DFT results

CsZnAuS2 [Cmme] by r²SCAN+rVV10 shifted to the HSE06 gap → refractive index for 589 nm light polarised parallel to the a-axis 2.59, nb(589 nm) 2.26, real part of the refractive index for E ∥ c at 589 nm 2.47
Li₃Au₃In₂ [R3m, #160] by r2SCAN meta-GGA → total DOS at the Fermi energy calculated with SOC 0.27 per eV per atom